| Formula | Space group | Case | Method | Remark | Result |
|---|---|---|---|---|---|
| gaseous CH3C≡CH | - | name: propyne | binary-encounter-Bethe (BEB) theory on G0W0 levels//ωB97X-D3(BJ) | not checked against measurements | electron energy at the peak of the ionization cross section 72 eV |
| initial intermediate of In-P bond oxidation by H₂O₂ in the InP cluster In(OH)₂(H₂O)-PH₂ in water | - | 2 further explicit waters, etchant at 1 mol/L, multistep oxidation; at this point: with the bond whole and no new group other than water on the metal after the oxidant has split | B3LYP-D4/C-PCM | - | In-P distance (bond to the leaving group) 2.549 Å |
| CH₂CH₂OH on PF₃-precovered Ir(111) (2.9 PF₃/nm²) | - | 1.03 nm² cell | r²SCAN+rVV10//rev-vdW-DF2 | the same calculation in rev-vdW-DF2 missed its lab check on clean surfaces | formation energy (against CH4(g), H2O(g) and H2(g)) 1.12 eV; change in adsorption energy from the clean surface (positive if weaker) 0.02 eV |
| Ta₂N | P-31m, #162 | sulfur at an interstitial site (Sᵢ), another low site, S next to 6 Ta and 1 N, host N displaced off the lattice sites, 2.07 Å from the nearest ideal Ta site | PBEsol on rescaled r²SCAN geometries | not checked against measurements; the lowest interstitial has a host atom off its site, which may take a high barrier to reach | relative energy (above r2SCAN's most stable site, which has S next to 6 Ta and 1 N, host N displaced off the lattice sites; without zero-point energy) 0.04 eV |
| gaseous IrCp(CO)(N2) | - | name: carbonyl(cyclopentadienyl)(dinitrogen)iridium | binary-encounter-Bethe (BEB) theory on G0W0 levels//ωB97X-D3(BJ) | not checked against measurements | peak total electron-impact ionization cross section 25.2 Å²; electron energy at the peak of the ionization cross section 76 eV |
| polar orthorhombic (Pca21) Hf₀.₅Zr₀.₅O₂ with Ba on 3.12% of the cation sites and W on 3.12% of the cation sites | - | stress-free, one quasi-random Hf15Zr15BaWO64 cell, uniform polarization reversal through the tetragonal structure | PBEsol | not checked against measurements; the tetragonal structure is no minimum here, so the path may pass by others | switching barrier 45.6 meV per formula unit; energy of the reversed state relative to the start, with the dopants left in place -9.1 meV per formula unit; spontaneous polarization (half the charge switched along c) 52.7 μC/cm² |
| HfZrO₄ | Pc, #7 | pair made of nitrogen replacing oxygen and scandium replacing hafnium (N_O–Sc_Hf), polar orthorhombic phase, Hf and Zr in alternate (001) planes, charge 0, on the O site with 2 Hf at 2.04 to 2.13 Å and 1 Zr at 2.17 Å | r2SCAN | - | Bader charge of Hf (one atom 3.0 Å from the defect's centre) 2.61 e; Bader charge of O (mean over 2 atoms 3.1 Å from the defect's centre) -1.31 e; Bader charge of Zr (one atom 3.3 Å from the defect's centre) 2.66 e; Bader charge of O (one atom 3.4 Å from the defect's centre) -1.35 e; Bader charge of O (one atom 3.5 Å from the defect's centre) -1.33 e; Bader charge of O (one atom 3.7 Å from the defect's centre) -1.33 e |
| hydroxylated α-cristobalite SiO₂(101) (single silanols, 4.9 OH/nm²) | - | band of the bend of OH bonded to Si (mixed with the Si-O stretch of OH bonded to Si; the 4th highest in wavenumber of 4 such; one mode per cell) at the reacting site after the step O-Ru(C5H5)* + HCOOH → O-Ru(O2CH)* + CpH (earlier: RuCp2 binds at O-H and loses Cp as CpH), 1.6 nm² cell | r²SCAN+rVV10 | not checked against measurements; the product may have lower forms | infrared intensity (per cell, field normal to the surface) 41 km/mol |